{"formula": "GeSiC3", "sg": "Cm", "case": "neutral Ge monovacancy (V_Ge) (site 2 of 2), 50-atom cell, from the pure elements", "xc": "PET-MAD-S 1.6 (machine-learned potential)", "formation energy [eV]": -0.80}
{"formula": "CoAuAgSn2", "sg": "P3m1", "case": "neutral Au monovacancy (V_Au), 30-atom cell, from the pure elements", "xc": "DFT (LDA)", "remark": "doubtful: it includes the strain energy of another functional's geometry", "formation energy [eV]": 0.90}
{"formula": "Cu2ZnO4", "sg": "R3m", "case": "neutral O vacancy (site 2 of 4), 28-atom cell, from the pure elements", "xc": "MACE-MPA-0 (machine-learned potential)", "formation energy [eV]": 0.46}
{"formula": "InGa5TeSe5", "case": "neutral In-on-Ga antisite (site 1 of 5) in a sheet, 36-atom cell, from the pure elements", "xc": "SOGGA", "remark": "doubtful: it includes the strain energy of another functional's geometry", "formation energy [eV]": 0.27}
{"formula": "ScNi4Ga", "sg": "F-43m", "case": "neutral Ni monovacancy (V_Ni), 24-atom cell, from the pure elements", "xc": "PET-OMat-S (machine-learned potential)", "formation energy [eV]": 1.36}
{"formula": "Zr2Ru3PdSi3", "sg": "Amm2", "case": "neutral Ru monovacancy (V_Ru) (site 2 of 2), 36-atom cell, from the pure elements", "xc": "r²SCAN+SOC", "remark": "doubtful: it includes the strain energy of another functional's geometry", "formation energy [eV]": 1.53}
{"formula": "ZnIn6GeN8", "sg": "Pm", "case": "neutral Ge-on-In antisite defect (Ge_In) (site 6 of 6), 32-atom cell, from the pure elements", "xc": "DFT-r2SCAN", "formation energy [eV]": 0.12}
{"formula": "NaMo6Se8", "sg": "R-3", "case": "neutral Mo vacancy, 30-atom cell, from the pure elements", "xc": "DFT-r2SCAN", "formation energy [eV]": 2.52}
{"formula": "Ga5AlP2Sb4", "sg": "P1", "case": "neutral P-on-Sb antisite (next to 4 Ga), 24-atom cell, from the pure elements", "xc": "DFT-HSE06", "remark": "doubtful: it includes the strain energy of another functional's geometry", "formation energy [eV]": -0.28}
{"formula": "Si6CGe5", "sg": "C222", "case": "neutral Si monovacancy (V_Si) (next to 1 C), 24-atom cell, from the pure elements", "xc": "DFT-HSE06", "remark": "doubtful: it includes the strain energy of another functional's geometry", "formation energy [eV]": 2.51}
{"formula": "Ba2ZrTiO6", "sg": "P4mm", "case": "neutral Ba monovacancy (V_Ba), 30-atom cell, from the pure elements", "xc": "MACE-MPA-0 (machine-learned potential)", "formation energy [eV]": 8.09}
{"formula": "KH2CoPO5", "sg": "Pmn21", "case": "neutral H monovacancy (V_H), 40-atom cell, from the pure elements", "xc": "DFT-PBEsol", "formation energy [eV]": 1.28}